First-principles data

substitutional Ru at a lattice site 2.2 Å below the stepped Rh(211) surface
functional: r²SCAN+rVV10 on rescaled rev-vdW-DF2 geometries
remark: the same calculation in rev-vdW-DF2 missed its lab check on pure metals; the slab may have a lower magnetic state
substitution energy of Ru for Rh relative to bulk Ru and bulk Rh: 0.01 eV
E_segr from a like site at 4.5 Å depth to this site (negative if exothermic): -0.05 eV

Ta in place of one Si atom 4.4 Å below the Si-terminated tetragonal MoSi2(112) surface
functional: rev-vdW-DF2
remark: this method missed its lab check on pure metals
substitution energy of Ta for Si relative to bulk Ta and bulk Si: 1.57 eV

Si/Ti-terminated C54-TiSi2(131) with one Si atom 0.5 Å below the surface replaced by N, crystal axes a, b, c in order of increasing length
functional: r²SCAN+rVV10 on rescaled rev-vdW-DF2 geometries
remark: the same calculation in rev-vdW-DF2 missed its lab check on pure metals; metastable, as a structure with a displaced host atom lies lower
ΔE for host + NH3(g) → host with N in place of one Si + 3/2 H2(g) + Si(s): 1.14 eV
E_segr from a like site at 4.6 Å depth to this site (negative if exothermic): -1.60 eV